First-principles data

Q: What does PBE0-D3(BJ)//ωB97X-D3(BJ) give for the insertion channel of the gas-phase SiF2 + WO2Cl2 reaction leading to WO2(SiClF2)Cl (remark: the same calculation in ωB97M-V missed its lab check on transition metals' reaction enthalpies; a species has a lower, rearranged form)?
A: The reaction enthalpy at 298 K is -112.1 kJ/mol.

Task: estimate the DFT (r2SCAN) result for an O atom (bonded to 1 In and 3 Zn; 3.14 Å from the defect) at interstitial H (charge +1; as a hydroxyl; nearest metals Zn at 2.3 Å, Zn at 2.5 Å, In at 2.6 Å, Zn at 2.9 Å and In at 2.9 Å) in amorphous In-Zn-O with In:Zn = 1:1 (remark: such values missed their lab check; a learned potential made the glass).
Answer: quadrupole coupling C_Q of ¹⁷O -1.95 MHz and field-gradient asymmetry η 0.82

Q: What does hybrid DFT (HSE06) give for As on N's site next to a vacancy of Ga in wurtzite GaN in P63mc (in its lowest form at each charge) (remark: not checked against measurements)?
A: The relaxation volume (charge -3, Fermi level at the valence band top) is 14.0 Å³, the relaxation volume (charge -3, Fermi level at the conduction band bottom) is -4.3 Å³, the slope of the formation energy with tensile biaxial strain in the (001) plane (charge -3, Fermi level at the valence band top) is -183 meV/%, the slope of the formation energy with tensile strain under uniaxial stress along [100] (charge -3, Fermi level at the valence band top, minimum over orientations) is -83 meV/% and the slope of the formation energy with tensile strain under uniaxial stress along [100] (charge -3, Fermi level at the valence band top, maximum over orientations) is -52 meV/%.

Task: estimate the DFT (r2SCAN) result for a dangling bond of N3≡Ga• type near the SiO2 interface with both polar faces of Al0.25Ga0.75N (0.6 Å into the Al0.25Ga0.75N from interface 1, the metal face, (0001), of Al0.25Ga0.75N against SiO2, total charge 0, reaction: Ga• + H2 → Ga-H + H) (remark: one path at one site in one model; the H2 is bound to the site; the released atom ends up bonded, not free; not checked against measurements).
Answer: energy of the initial state relative to the neutral dangling bond alone and H2 in the gas -0.26 eV, energy of the transition state relative to the neutral dangling bond alone and H2 in the gas 0.74 eV, energy of the final state relative to the neutral dangling bond alone and H2 in the gas -0.07 eV and reaction energy from separated reactants to separated products 1.31 eV

Task: estimate the DFT (r2SCAN) result for W incorporated on the Hf sublattice in monoclinic HfO2 in P21/c, no. 14 (remark: this charge state isn't settled).
Answer: Bader charge of the W atom (defect charge -2) 1.67 e

Task: estimate the r2SCAN+rVV10 result for CH4 on W(110) with one threefold-hollow O per two surface W atoms in a (2×1) arrangement (coverage 0.88 × 10¹⁴ cm⁻², molecular state).
Answer: deformation energy of the surface 0.00 eV, deformation energy of the adsorbate 0.00 eV, interaction energy of the deformed adsorbate and surface -0.20 eV, nonlocal dispersion term of the adsorption energy -0.13 eV, zero-point energy change on adsorption 0.02 eV and highest harmonic wavenumber of the adsorbate 3135 cm-1

Q: What does CCSD(T)//ωB97X-D3(BJ) give for gaseous SnF(OH)3 (name: fluorotrihydroxotin) (remark: not checked against measurements)?
A: The vertical ionization energy is 12.27 eV, the adiabatic ionization energy is 11.27 eV, the vertical electron affinity is 0.49 eV, the adiabatic electron affinity is 1.29 eV and the anion vertical detachment energy is 3.09 eV.

Task: estimate the ωB97X-D3(BJ) result for the reactant complex of the gas-phase reaction HfCp2Cl2 + Si(NH2)4 → Hf(NHSi(NH2)3)CpCl2 + CpH (singlet; second reactant: a molecular model of an amino group; surface modeled: silicon nitride).
Answer: entropy at 298 K and 1 bar relative to the separated reactants -183.4 J/(mol K) and total Hirshfeld charge on the first reactant's atoms -0.12 e

Task: estimate the rev-vdW-DF2 result for cyclo[C(CH2CH3)CH2CH2CHCHCH] adsorbed on Ru(10-15).
Answer: shortest bond from adsorbate C to surface Ru 2.19 Å and longest C-C bond length within the adsorbate 1.54 Å

Task: estimate the r2SCAN+rVV10 result for the reaction GeH2(g) → GeH2* (addition to dangling bonds; the Ge atom bridges the two sites) at the two atoms of one dimer (bare Si and bare Si) on otherwise H-covered Si(001)-2×1 (2.36 nm² cell).
Answer: zero-point correction to the reaction energy (from the separated reactants to the product) 0.14 eV

Task: estimate the PBE0-D3(BJ)/SMD//B3LYP-D4 result for hydrolysis of the Nb–N bond by liquid water in the NbO(OH)2-NHNbO(OH)2 cluster model of an oxidized niobium nitride surface (model with 3 extra explicit waters, bond hydrolysis in pure water) (remark: this method missed its lab check; the change with temperature is unreliable; the metal has fewer neighbors than in many solids, so may react far more easily than its film; the metal may hold too few waters; ωB97M-V's barriers on metals are below measured ones; forms with a further bridge, which can be much lower, were left out).
Answer: log10 of the Eyring rate per bond in s⁻¹ (80 °C, in pure water) 8.9 and log10 of the Eyring rate per bond in s⁻¹ (160 °C, in pure water) 9.8

Task: estimate the r2SCAN-D4//ωB97X-D3(BJ) result for the gas-phase dissociative electron attachment e⁻ + PhOMe → Ph⁻ + OCH3 (parent molecule: anisole) (remark: not checked against measurements).
Answer: thermochemical threshold energy at 0 K 3.13 eV

Q: What does rev-vdW-DF2 give for CCHCHC(C)CC on Ir(211)?
A: The shortest bond from adsorbate C to surface Ir is 1.89 Å, the longest C-C bond length within the adsorbate is 1.44 Å and the C-H bond length within the adsorbate is 1.09 Å.

Q: What does LAK on r2SCAN geometries give for C-doped GaAs (F-43m, 8.1×10²⁰ cm⁻³, 3.7% of Ga sites substituted) (non-SOC calculation, ordered array of neutral impurities, host at its undoped r2SCAN lattice constants) (remark: not checked against measurements)?
A: The theoretical band gap of the undoped host is 1.412 eV.

Task: estimate the RPBE//rev-vdW-DF2 result for H–N bond scission of NH* to H* + N* over the Al termination of Al3Ta(110).
Answer: activation barrier from the adsorbed reactant 1.71 eV

Q: What does r2SCAN with HSE06 band edges give for Ca incorporated on the C sublattice in 4H-SiC (Wyckoff 2b site, 4-fold coordinated by Si, mean neighbour distance 1.88 Å)?
A: The zero phonon line (hole capture at charge +1) is 1.67 eV, the relaxation energy (hole capture at charge +1) is 0.33 eV, the mean phonon energy (hole capture at charge +1) is 75 meV, the lower bound on the Huang Rhys factor (hole capture at charge +1) is 4.4, the classical barrier to nonradiative capture (hole capture at charge +1) is 1.35 eV and the emission width at 300 K (hole capture at charge +1) is 0.39 eV.